Formula; Functional; Remark; n-type barrier height [eV]; p-type barrier height [eV]
Hf2Ni on AlN(0001); r²SCAN with HSE06 band edges; this method failed its lab check; 2.62; 2.99
tetragonal FePt (101)/monoclinic Y2SiO5 (11-1) contact; r²SCAN+rVV10 with HSE06 band edges; this method failed a lab check: a barrier's change between two metals on one substrate; 2.83; 3.73